## ordered Sn0.125Ge0.125Si0.75 (I-4, no. 82), superlattice period 1 + 1
PBEsol results
V/N: 22 A^3/atom

## LaRuIrAsSi (P4mm, no. 99), superlattice period 1 + 1
HSE06 results
density of states within about 0.4 eV of the Fermi energy: 0.320 states/eV per atom

## ZnIn2GeAs4 (I-42m, no. 121)
PBEsol results
V/N: 25 A^3/atom

## ordered Hf0.5Ti0.5GeO4 (I-4, no. 82), superlattice period 1 + 1
r2SCAN results
calculated energy gap: 3.0 eV